r²SCAN run on orthorhombic CrTi3O8 (Pmmm, no. 47) (remark: the magnetic order is undecided) finished: total magnetic moment per atom = 0.17 μ_B/atom
HSE run on orthorhombic Cs3NbTe4 (Pnma, no. 62) finished: theoretical band gap = 2.13 eV
HSE run on tetragonal Pb3O2(OH)2·H2O (P42/nmc, no. 137) finished: theoretical direct band gap = 4.04 eV
r²SCAN run on tetragonal ThCo2Si2 (I4/mmm, no. 139) finished: modulus of rigidity = 92 GPa, Young's modulus of elasticity = 231 GPa
GGA-PBEsol run on cubic BiAs3O6 (P4332, no. 212) finished: modulus of rigidity = 11 GPa, Young's modulus of elasticity = 27 GPa
r²SCAN+rVV10 run on CsTi28B32O8N8 (R-3m) finished: elongation of the equilibrium crystal shape = 1, Wulff shape flatness = 8.44, percentage of total facet area from the dominant form in the equilibrium morphology = 80 %, ⟨γ⟩_Wulff = 0.76 J/m², sphericity (Wulff construction) = 0.47
r²SCAN run on La2SnO (Pnma) finished: average volume per atom = 28.8 Å^3/atom
r²SCAN run on HfTaCo5Ni (Immm), interstitial H finished: H binding energy (one added atom) = 0.28 eV, V(host + one H atom) − V(host) = 0.8 Å^3, difference in total cell magnetic moment (with minus without one interstitial H atom) = -0.97 Bohr magnetons, loss of net moment upon insertion of a single hydrogen atom = 0.97 Bohr magnetons
r²SCAN run on orthorhombic Pt3IrS4 (Cmmm, no. 65) finished: K0 = 135 GPa
r²SCAN run on KMnS2 (I-4m2) finished: K0 = 38 GPa
SCAN run on tetragonal KNaLa2V2O8 (P4mm, no. 99) (remark: the magnetic order is undecided) finished: total magnetic moment per atom = 0.00 μ_B/atom
BEEF-vdW, on RPBE's structures run on alpha-MoSi2 (I4/mmm), (110) surface, slab: large finished: adsorption energy ΔE_ads of CO calculated with the BEEF-vdW functional = -1.70 eV
HSE run on triclinic Ba12Sr4Ca7Mo8O45(BO3) (P1, no. 1) (remark: the magnetic order is undecided) finished: maximum local magnetic moment = 0.41 Bohr magnetons, magnetization = 0.01 T
r²SCAN run on trigonal Ni3In2Sb (P-3m1, no. 164) finished: theoretical band gap = 0.00 eV
r²SCAN run on orthorhombic CaBi2O6 (Pnma, no. 62) finished: enthalpy of formation = -1.49 eV/atom
r²SCAN run on hexagonal RbSnP (P63mc, no. 186) finished: K0 = 31 GPa